α-cristobalite SiO₂(101) surface with 4.9 single silanol groups/nm², reaction Ga-O-H* + SiCl4 → Ga-O-SiCl3* + HCl (next cycle's ligand exchange; following O-H* + GaMe3 → O-GaMe2* + CH4 and then O-GaMe2* + H2O → O-GaMe(OH)* + CH4 and then O-GaMe(OH)* + H2O → O-Ga(OH)2* + CH4; the grafted Ga is bonded to one O and one OH of the surface), 1.63 nm² cell
functional: HSE06-D3(BJ)//r²SCAN+rVV10
remark: r2SCAN+rVV10 missed its lab check on barriers; a lower path may exist; the saddle covers only part of the step; the starting surface has a lower form
intrinsic activation energy (adsorbed state to transition state): 0.48 eV
saddle-point energy relative to the reactant asymptote: -0.10 eV
reverse barrier height measured from the adsorbed product state: 0.91 eV
overall activation energy (maximum energy increase from any state to any later state, including desorption): 0.48 eV

Ge(100)-(2×1), with one F on each dimer atom, etch step (*Ge)GeF3 + Br(g) → *Ge• + GeBrF3(g) (Br• breaking the last Ge-Ge back bond; once the site has reacted with 2 F2), 1.28 nm² cell
functional: rev-vdW-DF2//r²SCAN+rVV10
remark: r2SCAN+rVV10 missed its lab check on barriers; a barrierless path may exist; any barrier to the etchant's arrival is left out; its electronic state is in doubt; semilocal DFT tends to lower or remove radicals' barriers; the saddle covers only a later part of the step
transition-state energy relative to the initial state of the path: -0.02 eV